perovskite SrTiO3 with 1 Ca for Ti and 1 O vacancy in 4 formula units, lowest arrangement found, stress-free, space group Cm | LDA (remark: not checked against measurements; the perovskite cell is partly reconstructed) | theoretical band gap: 2.11 eV
Si2Cl6 adsorbed on H-terminated Si(110), with one H on each top Si atom, adsorbed without dissociation, 0.80/nm² | r2SCAN+rVV10 | E_def(surface): 0.01 eV | E(adsorbate in adsorbed geometry) − E(relaxed free adsorbate): 0.07 eV | interaction energy of the strained adsorbate and surface in the distortion/interaction analysis: -0.44 eV | nonlocal vdW term of the adsorption energy: -0.34 eV
α-cristobalite SiO2(101) with 2.4 OSiMe3 and 2.4 OH per nm², C atom (in C4H8O; bonded to 2 H and 2 C; one of 2 alike) of reacted butanal (turned into C5H11O (with CH3 from the slab, on Si)), coverage 0.61 per nm² | PBEsol ΔSCF on r2SCAN+rVV10 geometries (remark: its lab check passed, but had no case like this; one of several forms of this termination; other products may be lower) | C 1s XPS peak position on a binding-energy scale zeroed at the adsorbate-free surface's vacuum level and calibrated with one measured line: 289.69 eV
hafnon (HfSiO4), Al interstitial (Al_i) | r2SCAN with HSE06 band edges (remark: a lower state may be missing; the guest may have taken a host atom's site; the carriers may be the host's own; a charge may not be stable) | lowest value of q among the stable charge states: -3 e
H3O⁺-assisted cleavage of the Si–O bond by HF in water for the Si(OH)3-OSi(OH)3 cluster model of SiO2, with 3 extra water molecules treated explicitly, 1 mol L⁻¹ preassembled etchant, via an associative pathway | LC-ωPBE-D3(BJ)/SMD//B3LYP-D4 (remark: this method missed its lab check) | complexation free energy at 25 °C (reactant complex minus separated reactants): 17.9 kJ mol⁻¹ | ΔG(separated reactants → TS1) for Si-F formation with 2 H transfers at 25 °C: 63.3 kJ mol⁻¹ | free energy of intermediate 1 (adduct) at 25 °C with respect to the separated reactants: 18.8 kJ mol⁻¹ | free energy at 25 °C of the second activated complex (2 hydrogen transfers) relative to the sum of the individual reactant free energies: 42.0 kJ mol⁻¹ | second-intermediate free energy referenced to the free reactants (adduct, 25 °C): 33.4 kJ mol⁻¹ | free energy of the H-transfer transition state TS3 relative to the isolated reactants at 25 °C: 39.2 kJ mol⁻¹
cubic BP, Ni interstitial (Ni_i), with 1 × 10²⁰ cm⁻³ of charge-neutral defects | HSE06 (partly with r2SCAN force constants) + T-matrix and Boltzmann transport (remark: the same calculation in r2SCAN missed its lab check) | lattice thermal conductivity at room temperature with defect scattering from force-constant changes only (defect mass neglected): 266 W m-1 K-1
a-InGaZnO (In:Ga:Zn = 3:2:1), In atom (bonded to 5 O at 2.07 to 2.18 Å) (the lower in coupling of 2 such), defect-free, melt-quenched sample 1 | r2SCAN (remark: such values missed their lab check, which had only other elements; a learned potential made the glass) | ¹¹⁵In quadrupolar coupling constant C_Q: 176 MHz | quadrupolar asymmetry parameter η_Q: 0.40
gaseous Fe(CO)4 | ωB97M(2)//PBE0-D3(BJ) (remark: a ground state's spin is unsure) | E_S − E_T: -34.8 kJ mol⁻¹
Si-doped polar orthorhombic (Pca2_1) HfO2 with Si on 3.12% of the cation sites and uncompensated vacancies on 3.12% of the O sites, no applied stress, one SQS realization with cell contents Hf31SiO62 | HSE06 (remark: not checked against measurements) | lattice constant a: 5.244 angstrom | b: 5.012 angstrom | unit-cell dimension along the c axis: 5.025 angstrom
a free-standing (111) film of 3 cation layers cut from polar orthorhombic (Pca21) Hf0.5Zr0.5O2, polar axis c, Hf and Zr in alternate planes, with 1 × (OH⁻ added on the positive face and H⁺ added on the negative face) per 45 Å² cell | HSE06 on r2SCAN+rVV10 geometries (remark: not checked against measurements) | E_surf (mean of both faces, relative to the crystal and free H2O at 0 K): 0.95 J m-2 | ΔE vs. bulk m-phase (P21/c) and free H2O at 0 K: 513.5 meV per cation | ΔE_bulk of the parent phase relative to the m-phase (P21/c): 66.5 meV per cation | E_ads per charge pair put on the faces of the bare film by taking up H2O (negative if favourable): -1.627 eV
single Al atom on freestanding pristine monolayer 1T-ZrS2, activated state for permeation through the membrane | r2SCAN+rVV10 (remark: the spin state depends on the k-mesh) | m_Hirshfeld(Al): 0.00 Bohr magnetons | total spin magnetic moment: 1 Bohr magnetons
CH2CH/RhAl(110) with mixed Al/Rh termination | rev-vdW-DF2 | d_min(C–Rh), adsorbate C to surface Rh: 2.09 angstrom | d_min(C–Al), adsorbate C to surface Al: 2.29 angstrom | maximum C-H bond length within the adsorbate: 1.12 angstrom | C–C bond length in the adsorbate: 1.42 angstrom
amorphous In-Ga oxide (In:Ga = 1:5), In atom (neighbours O at 2.08, 2.08, 2.17, 2.22 and 2.29 Å; H at 2.38 Å; nearest metal Ga at 3.06 Å; 2.38 Å from the defect) at an O vacancy holding two H (charge +1; as H2; the missing O was bonded to 1 In and 2 Ga; nearest metals Ga at 1.9 Å, Ga at 2.2 Å, In at 2.4 Å, Ga at 3.3 Å and Ga at 3.6 Å) | LAK on r2SCAN geometries (remark: a learned potential made the glass; this form is never the stable one in HSE06) | s-channel spin population in the atom's projector augmented-wave sphere: 0.006 electrons | p component of the local spin magnetization in the PAW sphere: 0.009 electrons | n_d↑ − n_d↓ in the atom's PAW sphere: 0.005 electrons
fluorinated α-Al2O3(1-102), with 8.2 terminal F and 8.2 bridging F per nm², surface Al atom (bonded to 5 O and F; 3.2 Å below the surface's top heavy atom; one of 10 alike) | r2SCAN ΔSCF on r2SCAN+rVV10 geometries (remark: its lab check passed, but had no case like this; the surface is metastable, as it has a lower form; its calibration, in a metal, may not carry over) | Al 2p3/2 binding energy (referenced to the vacuum level, calibrated to one measured line): 84.65 eV
zinc-blende CdS in F-43m, interstitial Ru | r2SCAN with HSE06 band edges (remark: a lower state may be missing; a further charge may be stable; a charge may not be stable) | maximum stable charge state, q_max: 3 e
aqueous cleavage of the In-O bond of In(OH)2(H2O)-OGa(OH)2(H2O) (a cluster model of an oxide of In, Ga, Zn or Sn, such as IGZO or ITO) by HF2⁻, 3 additional explicit waters, etchant concentration 1 mol/L, via initial coordination of the entering group to the metal | r2SCAN-D4/SMD//B3LYP-D4 (remark: this method missed its lab check; the change with temperature is unreliable; the metal has fewer neighbors than in many solids, so may react far more easily than its film; the metal may hold too few waters; ωB97M-V's barriers on metals are below measured ones; forms with a further bridge, which can be much lower, were left out) | log10 of the per-bond transition state theory rate in s⁻¹ at 80 °C in 1 M etchant: 6.8
bare Ru(0001), reaction MoF6 → MoF5* + F* (dissociative adsorption), 1.01 nm² cell | rev-vdW-DF2//r2SCAN+rVV10 (remark: r2SCAN+rVV10 missed its lab check on barriers; a barrierless path may exist) | E_a (relative to the adsorbed state): 0.05 eV | transition state energy with respect to the isolated reactants: -1.45 eV | activation energy for the back reaction: 0.45 eV | overall barrier height, largest energy difference between any state and a later, higher one: 0.05 eV
a-HfO2 slab with 6.7 surface OH per nm², reaction O-H* + Zr(NMe2)4 → O-Zr(NMe2)3* + HNMe2 (Zr(NMe2)4 = tetrakis(dimethylamido)zirconium), supercell area 1.19 nm², p_gas = 10 Pa | transition-state theory on ωB97M-V//r2SCAN+rVV10 (remark: r2SCAN+rVV10 missed its lab check on sticking probabilities; an upper limit; no saddle was found; one patch of a glass that a learned potential made; with estimated vibrations) | log₁₀ of the net reaction rate per surface site (s⁻¹) at 150 °C, side reactions ignored: 4.2 | log₁₀ of the net reaction rate per surface site (s⁻¹) at 250 °C, side reactions ignored: 4.1 | log₁₀ of the net reaction rate per surface site (s⁻¹) at 350 °C, side reactions ignored: 4.1 | log₁₀ of the net reaction rate per surface site (s⁻¹) at 450 °C, side reactions ignored: 4.0
a-InGaZnO (In:Ga:Zn = 2:1:1), In atom (bonded to 6 O at 2.10 to 2.65 Å), defect-free, melt-quenched sample 6 | r2SCAN with semicore states (remark: such values missed their lab check, which had only other elements; a learned potential made the glass) | ¹¹⁵In quadrupolar coupling constant C_Q: 282 MHz
aqueous conversion of [BaF(H2O)7]⁺ (distorted dodecahedral, singlet) to [BaF(H2O)6]⁺ (capped trigonal prismatic, singlet), water gained or lost referenced to the liquid | PBE0-D3(BJ)/SMD//B3LYP-D4 with no outer waters (remark: not checked against measurements) | ΔG°(25 °C): 12.9 kJ mol⁻¹
polar orthorhombic (Pca21) Hf0.5Zr0.5O2 with Sn on 6.25% of the cation sites and uncompensated vacancies on 3.12% of the O sites, stress-free, one quasi-random Hf15Zr15Sn2O62 cell, uniform polarization reversal with the polar and spacer layers swapping roles | r2SCAN+rVV10 (remark: not checked against measurements) | ferroelectric switching energy barrier: 68.1 meV per formula unit | end-point energy difference of the switching path (final minus initial) at fixed dopant arrangement: 42.5 meV per formula unit | spontaneous polarisation along c, taken as half the switched charge: 48.6 μC cm⁻²
InGaZnO4 in P2/m, vanadium (V, which isn't a vacancy) on Ga's site, Ga and Zn ordered in rows, charge +1, spin 1/2, about Cs symmetry, nucleus: O with 1 V at 1.92 Å and 3 In at 2.21 to 2.29 Å, 1.92 Å from the atom with the most spin | r2SCAN on HSE06 geometries | e²qQ/h for ¹⁷O: -0.94 MHz | atomic spin population (Voronoi partitioning): 0.022 electrons
VN in P-6m2, hexagonal, neutral N vacancy (Vac_N), chemical potentials bounded by the elemental phases or spontaneous vacancy formation, competing compounds not considered | optB86b-vdW on r2SCAN geometries (remark: not checked against measurements) | formation energy under V-rich conditions: 1.16 eV | formation energy under N-rich conditions: 3.90 eV
intermediate in the gas-phase formation of TiHBr3 and Al(CH3)2Br from TiBr4 and AlH(CH3)2 via ligand exchange, singlet, both breaking and forming bonds present | PW6B95-D3(BJ)//ωB97X-D3(BJ) (remark: not checked against measurements) | enthalpy relative to the separated reactants at 298 K: -89.4 kJ mol⁻¹
O vacancy with added H near the amorphous HfO2/amorphous In3GaZn2O8 interface, depth in a-HfO2 = 0.1 Å, relative to interface 1 | r2SCAN (remark: one site in one model; a lower structure may be missing; the passivant doesn't stay bonded at the defect; binding against interstitial H probably comes from the glass's unlike sites, not an attraction; includes a wider rearrangement of the stack; not checked against measurements) | H dissociation energy to interstitial H 5.6 Å into a-HfO2, E_F at mid-gap of a-In3GaZn2O8: 0.85 eV
shorted metal-ferroelectric-metal structure of Pca2_1 HfO2(001) with W(110) as top and bottom electrodes, 4 cation planes thick, bcc W strained to fit the film, abrupt single-domain model, polarization counted from cubic fluorite, planes counted from the interface that the polarization points away from | r2SCAN+rVV10 (remark: not checked against measurements) | average atoms-in-molecules (AIM) charge per cation in cation layer 1: 2.45 e | average atoms-in-molecules (AIM) charge per cation in cation layer 2: 2.66 e | average atoms-in-molecules (AIM) charge per cation in cation layer 3: 2.65 e | average atoms-in-molecules (AIM) charge per cation in cation layer 4: 2.27 e
cubic zinc-blende GaN with 8.33% of the cations substituted by B, no applied stress, one SQS realization with cell contents Ga44B4N48 | r2SCAN+rVV10 (remark: not checked against measurements) | E − E_wz: 10.9 meV per formula unit
amorphous In-Ga oxide (In:Ga = 2:1), Ga atom (neighbours O at 1.83, 1.84 and 1.86 Å; nearest metal Ga at 3.20 Å; 1.77 Å from the defect) with the most spin in its sphere at an O vacancy (charge +1; the missing O was bonded to 1 In and 2 Ga; nearest metals Ga at 1.8 Å, Ga at 2.1 Å, In at 2.3 Å, In at 3.1 Å and In at 3.5 Å) | LAK on r2SCAN geometries (remark: not checked against measurements; a learned potential made the glass; it may ionize in a larger cell; the isotropic part lacks core polarization; this form is never the stable one in HSE06) | isotropic average Tr(A)/3 of the ⁶⁹Ga hyperfine tensor: 1579 MHz | principal ⁶⁹Ga hyperfine coupling constant of smallest magnitude: 1516 MHz | gallium-69 principal hyperfine parameter A of intermediate magnitude: 1518 MHz | ⁶⁹Ga hyperfine principal value (largest in magnitude): 1704 MHz
Mo5Si3(110)-Si surface carrying an atomic P adlayer, 1.01 nm² of surface per periodic cell | optB88-vdW//rev-vdW-DF2 (remark: not checked against measurements) | average formation energy per adsorbate at a coverage of 1.0 nm⁻², relative to gas-phase PH3 and H2: -1.30 eV | average formation energy per adsorbate at a coverage of 4.0 nm⁻², relative to gas-phase PH3 and H2: -1.22 eV | average formation energy per adsorbate at a coverage of 6.0 nm⁻², relative to gas-phase PH3 and H2: -1.06 eV | average formation energy per adsorbate at a coverage of 8.0 nm⁻², relative to gas-phase PH3 and H2: -0.80 eV | average formation energy per adsorbate at a coverage of 11.9 nm⁻², relative to gas-phase PH3 and H2: -0.54 eV | average formation energy per adsorbate at a coverage of 13.9 nm⁻², relative to gas-phase PH3 and H2: -0.46 eV
the gas-phase dissociative electron attachment e⁻ + Sn(acac)2 → Sn(acac) + acac⁻, acac: acetylacetonato | PBE0-D3(BJ)//ωB97X-D3(BJ) (remark: not checked against measurements) | reaction threshold energy from thermochemistry at 0 K: 0.78 eV
AlSb in F-43m, O on Sb's site | HSE06 (remark: spin-orbit coupling matters here, and is left out; this method missed its lab check) | ε(1+/1-) − E_v: 0.72 eV | E_c − ε(1+/1-): 1.03 eV
Cu (111), bare, bis(cyclopentadienyl)ruthenium adsorbed on a full inhibitor layer of acetylacetone (enol) (bound by Hacac → C5H7O2* + ½ H2; 2.7 per nm²), cell footprint 1.48 nm² | transition-state theory on r2SCAN+rVV10 (remark: not checked against measurements; the inhibitors move aside, over an unknown barrier; with estimated vibrations) | activation energy for molecular desorption from the Arrhenius equation at 250 °C: 0.47 eV | log10 of the desorption prefactor of the molecularly adsorbed species in s⁻¹ at 250 °C: 16.3 | log10(k_des/s⁻¹) for molecular desorption at 150 °C: 10.6 | log10(k_des/s⁻¹) for molecular desorption at 250 °C: 11.7 | log10(k_des/s⁻¹) for molecular desorption at 350 °C: 12.4